{"compound": "orthorhombic HfZrTi₂O₈ (hafnium zirconium titanium oxide)", "space_group": "Imm2, no. 44", "method": "PBE", "remark": "doubtful: the cell and its end members may not have kept one structure", "mixing enthalpy with respect to I41md ZrTiO₄ and I41md HfTiO₄ [meV atom⁻¹]": 0.383}